Langmuir-Hinshelwood step O* + C5H5* → OH* + cyclo[CCHCHCHCH]* on the (111) facet of Ni
functional: RPBE//rev-vdW-DF2
remark: not checked against measurements
Δ_rE for separately adsorbed species: 0.92 eV

pristine Ge(100) with tilted dimers in a p(2×2) arrangement, reaction SiH4 → SiH3* + H*, A = 1.28 nm² per cell
functional: r²SCAN+rVV10
remark: not checked against measurements
ΔE_r for forming the adsorbed products from the non-interacting reactants: -1.55 eV

orthorhombic Si₂ON₂ (space group Cmc2₁, #36), B substituting for O (BO)
functional: r2SCAN meta-GGA
remark: the spin is unsure
unpaired-spin count for q = +3: 0.0
unpaired-spin count for q = +1: 0.0
unpaired-spin count for q = 0: 1
unpaired-spin count for q = -1: 2
unpaired-spin count for q = -2: 1
μ_B in the PAW sphere at defect charge state q = 0: 0.37 μB

gas-phase dissociation IrMeCl3 → IrMeCl2 + Cl
functional: PBE0-D3(BJ)//ωB97X-D3(BJ)
remark: not checked against measurements
dissociation energy at 0 K: 2.45 eV

gas-phase dissociation BMe2(NCO) → BMe2 + NCO
functional: B2GP-PLYP-D3(BJ)//ωB97X-D3(BJ)
remark: not checked against measurements
dissociation energy at 0 K: 5.93 eV

β-SiC, Na substituting for Si (NaSi)
functional: DD-RSH-CAM
PL FWHM (300 K, hole capture, initial charge -1): 0.40 eV

gas-phase reaction SiH3(nPr) → SiH4 + propene
functional: ωB97M(2)//PBE0-D3(BJ)
remark: not checked against measurements
reaction enthalpy at 298 K: 112.9 kJ mol⁻¹

layered hexagonal (held flat) AlN with Ti on 4.17% of the cation sites and C on 4.17% of the anion sites, stress-free, one quasi-random Al46Ti2C2N46 cell
functional: GGA-PBEsol
remark: not checked against measurements
unit-cell edge length a: 3.313 Å
c-axis length: 4.162 Å

CH₃CHCH₂ on Si-terminated NbSi₂(101̄2)
functional: rev-vdW-DF2
adsorption-induced change in zero-point energy: 0.03 eV
net adsorbate charge (Bader partitioning of the electron density): -1.21 e
Δφ on adsorption at 1.53 nm² per adsorbate: -0.40 eV
upper end of the adsorbate's harmonic vibrational spectrum: 2999 cm^-1

F at the Σ7 (321)[-111] symmetric tilt grain boundary in bcc Mo, one solute atom per 0.93 nm²
functional: GGA-PBEsol
remark: only its sign in r2SCAN was checked against measurements
Rice-Wang change in cleavage work per impurity atom (negative when embrittling), impurity at its minimum-energy site on either cleaved surface: -3.32 eV

O vacancy at the 180° domain wall on (010) in polar orthorhombic (Pca2₁) HfO₂, tetragonal order parameter of equal sign on both sides, polar layers in registry, charge q = 0, defect at (0.25, 0.25, 0.25) referred to the nonpolar parent cell, O site (CN 4), 53 Å² of wall per defect, wall moves by O shifting within its tetrahedral cation cage
functional: r²SCAN on r²SCAN+rVV10 geometries
remark: not checked against measurements
energy barrier for the DW to step through the point defect, easy direction of motion: 0.245 eV
migration barrier for the domain-wall step through the defect, harder direction: 0.319 eV
ΔE_barrier for the DW to pass the defect, overall, easier direction: 0.330 eV
E_a for domain-wall motion past the defect (overall, hard direction): 0.330 eV
pristine-wall migration barrier for the same area of wall: 0.282 eV

hexagonal InAs (space group P6₃mc, #186), 1/3[1̄1̄23](112̄2) slip, d = 1.38 Å between the atomic planes on either side of the cut
functional: LDA on r²SCAN geometries
remark: not checked against measurements
unstable SFE with out-of-plane relaxation only: 1421 mJ/m²

bare TiN(100), reaction Ru(tmm)(CO)3 → Ru(tmm)(CO)2* + CO* (Ru(tmm)(CO)3 = tricarbonyl(trimethylenemethane)ruthenium) at a full inhibitor layer of trimethoxy(propyl)silane (bound by Si(nPr)(OMe)3 → SiC5H13O2* + CH3O*; 1.7 per nm²), less one molecule per cell,, 1.78 nm² cell
functional: r²SCAN+rVV10
d_TS(Ru–C), reacting atoms: 2.90 Å
d_TS(C–Ti), reacting atoms: 2.25 Å

one Ga atom on a free-standing trigonal-prismatic (1H) NbS₂ monolayer missing one S atom from its upper face
functional: rev-vdW-DF2
remark: not checked against measurements
penetration barrier from above, relative to the landing site: 3.12 eV
E_a for penetration of the sheet from below, from the landing site: 3.38 eV

a-InZnO (In:Zn = 1:3), Zn atom (bonded to 4 O; 3.91 Å from the defect) at an O vacancy holding one H (charge -1; as H on metal; the missing O was bonded to 1 In and 3 Zn; nearest metals Zn at 2.0 Å, Zn at 2.1 Å, Zn at 2.4 Å, In at 2.5 Å and Zn at 3.1 Å)
functional: r2SCAN meta-GGA
remark: such values missed their lab check; a learned potential made the glass; it may ionize in a larger cell; metals trap two of the electrons, and in HSE06 such forms are almost never as stable as charge +1; includes a lasting rearrangement of the glass
⁶⁷Zn quadrupole coupling constant (C_Q): -15.5 MHz
electric field gradient asymmetry parameter: 0.88

β-Ga₂O₃ (space group C2/m, #12), Cu substituting for Ga (CuGa), charge +1, spin 3/2, on the Ga site with 6 O at a mean 2.00 Å, about Cs symmetry, nucleus: O with 2 Ga at 1.93 Å and 1 Cu at 2.03 Å, 2.03 Å from the atom with the most spin
functional: PBEsol on HSE06 geometries
remark: not a gapped ground state in this method
isotropic hyperfine parameter a for ¹⁷O: -29.3 MHz
¹⁷O axial hyperfine parameter b with A∥ = a + 2b: -19.9 MHz
¹⁷O C_Q: -1.84 MHz
Voronoi atomic spin population ρ: 0.524 electrons